Simulation summary

At the BEEF-vdW on rescaled rev-vdW-DF2 geometries level, substitutional Nb at a lattice site 2.2 Å below the stepped Ir(211) surface (remark: the same calculation in rev-vdW-DF2 missed its lab check on pure metals) shows a Nb_Ir defect formation energy with chemical potentials from solid Nb and solid Ir of -2.27 eV and a solute segregation energy (zero at the corresponding site 4.6 Å deep, negative where this site is more stable) of -0.46 eV.
At the RPBE on rescaled rev-vdW-DF2 geometries level, Ir in place of one Ru atom in the top plane of the Ru(10-10) surface (remark: the same calculation in rev-vdW-DF2 missed its lab check on pure metals) shows an Ir_Ru defect formation energy with chemical potentials from solid Ir and solid Ru of -0.36 eV and a solute segregation energy (zero at the corresponding site 4.6 Å deep, negative where this site is more stable) of -0.12 eV.
At the rev-vdW-DF2 level, substitutional Mg at the Ti site 5.1 Å below the Si/Ti-terminated TiSi(210) surface (lattice parameters b < c < a) (remark: this method missed its lab check on pure metals) shows a Mg_Ti defect formation energy with chemical potentials from solid Mg and solid Ti of 2.30 eV.
At the PBEsol on r2SCAN geometries level, Hf on Ru's site in amorphous Ru80P20 (mean over sites) (remark: not checked against measurements; a learned potential made the glass) shows an E_f of the substitutional defect relative to bulk Hf and bulk Ru of -1.61 eV.
At the RPBE on rescaled rev-vdW-DF2 geometries level, I in place of one Si atom in the top plane of the Si-terminated hexagonal MoSi2(10-11) surface (I relaxes off the site) (remark: the same calculation in rev-vdW-DF2 missed its lab check on pure metals) shows a substitutional formation energy E_f (μ_I from gaseous HI minus 1/2 H2, μ_Si from bulk solid Si) of -0.25 eV and a solute segregation energy (zero at the corresponding site 4.5 Å deep, negative where this site is more stable) of -5.26 eV.
At the PBEsol on r2SCAN geometries level, P on Ti's site in amorphous Ti47N33O20 (mean over sites) (remark: not checked against measurements; a learned potential made the glass) shows an E_f of the substitutional defect relative to bulk P and bulk Ti of 3.61 eV.
At the PBEsol on r2SCAN geometries level, Bi substituting for Cu in amorphous Cu50Ta50 (averaged over the different sites) (remark: not checked against measurements; a learned potential made the glass; only 2 sites gave a value) shows an E_f of the substitutional defect relative to bulk Bi and bulk Cu of 1.42 eV.
At the RPBE on rescaled rev-vdW-DF2 geometries level, substitutional Mg at the Ni site 0.1 Å below the Ni/Si-terminated NiSi(010) surface (indexed with b < a < c) (remark: the same calculation in rev-vdW-DF2 missed its lab check on pure metals; metastable, as a structure with a displaced host atom lies lower) shows an energy to replace one nickel atom with magnesium, using solid magnesium and ferromagnetic solid nickel as reservoirs of 0.26 eV and a solute segregation energy (zero at the corresponding site 5.0 Å deep, negative where this site is more stable) of -2.20 eV.